Computed values

TiWRu3Co3 (space group P4mm), neutral Co vacancy (next to 4 Co, 4 Ru and 4 W), 32-atom cell, from the pure elements by optPBE-vdW (remark: doubtful: it includes the strain energy of another functional's geometry) => formation enthalpy 2.00 eV
cubic AuBiAs(0 0 1) surface (space group P2₁3), t_film = 13.1 Å by DFT (PBEsol) => density of states within about 0.2 eV of the Fermi energy 0.369 states/eV per atom
trigonal Ti₂Sn₃S₆Se₄ (space group P3m1), Bi_Se (site 1 of 4), site fraction 1/12 by rVV10 (remark: doubtful: a label or description may not fit the structure that was computed) => ΔE_sub 0.64 eV
orthorhombic Ca₂Ir₃PtSi₄ (space group C222), Al_Si (site 2 of 3), site fraction 1/12 by DFT (PBEsol) => ΔE_sub 0.11 eV
trigonal Sr₂NiF₆ (space group P-3m1) by DFT (PBEsol) => C44 39.52 GPa, highest phonon frequency at q = 0 for the cell used in the calculation 489.0 cm⁻¹, highest spin magnetic moment among all atomic sites 1.658 μB, Voigt-Reuss-Hill Poisson ratio ν_VRH 0.313, speed of sound (longitudinal, polycrystalline) 5.192 km s⁻¹, polycrystalline transverse sound velocity 2.710 km s⁻¹
Co₂Pt, (110) slab, ~7 Å thick ({100} of the parent cubic lattice), outermost Co replaced by Fe by PBEsol+DMFT => largest local d moment surviving at long times in the paramagnet 2.679 μB, largest equal-time local magnetic moment of any d shell 2.868 μB
L12 VRh₃, Ti_V, site fraction 1/8 by r2SCAN+SOC => ΔE_sub -1.16 eV
tetragonal Mg₃PtAu₂ (space group P4/mmm) by WC (remark: doubtful: it includes the strain energy of another functional's geometry) => formation energy per atom -0.70 eV atom⁻¹
hexagonal La₂Ni₂GeAs (space group P-6m2), Sr_La, site fraction 1/8 by HSE06 hybrid DFT (remark: doubtful: it includes the strain energy of another functional's geometry) => ΔE_sub 1.24 eV
orthorhombic Hf₃Co₂Ge₃ (space group Cmcm) by DFT (PBEsol) => formation energy per atom -0.72 eV atom⁻¹
orthorhombic Pd₄Ni₂Ge₂Si(0 1 0) surface (space group Amm2), t_film = 16.3 Å by r2SCAN meta-GGA => mean distance to the closest neighbouring atom 2.401 Å, distance between the top and bottom atomic planes of the slab 14.94 Å, closest atom–atom distance 2.284 Å
Ta2Rh2GaAl (space group Amm2) by HISS => density of states within about 0.4 eV of the Fermi energy 0.357 states/eV per atom
hexagonal BaAgBi(11-20) surface (space group P-6m2), t_film = 9.7 Å by vdW-DF2 => electron work function 3.63 eV
orthorhombic RhPtAl₂ (space group Cmmm), neutral Va_Rh, 32-atom supercell, referenced to the pure elements by SCAN+rVV10 (remark: doubtful: it includes the strain energy of another functional's geometry) => formation enthalpy 2.66 eV
CoPtSi (space group F-43m) by DFT (PBEsol) => density of states within about 0.2 eV of the Fermi energy 0.508 states/eV per atom, average electron speed at the Fermi level 5.722 10⁵ m/s, Hill-averaged shear modulus G_H 79.00 GPa, Young's modulus E in the Hill approximation 211.8 GPa, C11 375.9 GPa, C12 144.8 GPa
BaMg2Bi2 (space group I4/mmm), (101) surface, 8.8 Å film by AM05 => calculated direct band gap 0.963 eV
monoclinic HfZr₃S₈ (space group P2/m), 2D form, thickness 1 layer by DFT-LDA => calculated direct band gap 1.087 eV
NiAl2 (space group C2/m), (100) surface, 6.4 Å film by DFT-LDA => surface energy per unit area 1.33 J/m²
rhombohedral Ni₂Se₃(10-11) surface (space group R-3c), t_film = 10.0 Å by DFT-LDA (remark: doubtful: it includes the strain energy of another functional's geometry) => surface energy per unit area 0.78 J/m²
β-Ti₃Au, Cu_Ti, site fraction 1/24 by r2SCAN meta-GGA => ΔE_sub 1.06 eV
hexagonal Pb₅GeSe₆ (space group P-62m) by HSE06 hybrid DFT (remark: doubtful: the cell and its end members may not have kept one structure) => formation energy referenced to the P63/mmc phases of PbSe and GeSe 14.45 meV/atom
VPtS4 (space group C2/m) by r2SCAN+D3(BJ) => density of states within about 0.4 eV of the Fermi energy 0.303 states/eV per atom, DOS spin polarization near E_F 59.39 %, highest spin magnetic moment among all atomic sites 1.161 μB
orthorhombic Cs₂AgNbS₄(0 1 0) surface (space group Fddd), t_film = 7.0 Å by HISS+SOC => calculated direct band gap 3.603 eV
Ca2Ir3AuGe4 (space group P-4m2), neutral Xe interstitial, 30-atom cell, from the pure elements by r2SCAN meta-GGA (remark: doubtful) => formation enthalpy 7.37 eV
La8P3NS3 (space group R-3m) by BEEF-vdW => density of states within about 0.4 eV of the Fermi energy 0.664 states/eV per atom
monoclinic Sc₃Cu₄Si₄ (space group C2/m), Pb_Si (3-fold site), site fraction 1/12 by r2SCAN meta-GGA => ΔE_sub 1.63 eV
ZrTeS4, Nb substituting for Te in a sheet, 1 in 6 by r2SCAN meta-GGA => cell spin magnetic moment 1 μB, highest spin magnetic moment among all atomic sites 0.583 μB
tetragonal ZrTa₂Nb₃ (space group P4/mmm), neutral Nᵢ, periodic cell with 24 atoms by r2SCAN meta-GGA => max. displacement of host atoms 0.193 Å
SnPbSi4CGe5 (space group R3) by DFT (PBEsol) => density of states within about 0.4 eV of the Fermi energy 0.221 states/eV per atom
awaruite (Ni₃Fe), Ta_Fe, site fraction 1/8 by r2SCAN meta-GGA => unit-cell parameter a 3.533 Å, avg. dopant–NN distance (12 neighbors) 2.538 Å, relative change in volume per atom 1.666 %
Ir₂CoZn, (110) slab, approx. thickness 8 Å, Fe instead of the outermost Co by r2SCAN meta-GGA (remark: doubtful) => electron work function 5.04 eV
HfZrTiS₆, Cl_S (next to 2 Hf and 1 Zr) in a sheet, Cl doping level: 3.33% by TM => IP 5.45 eV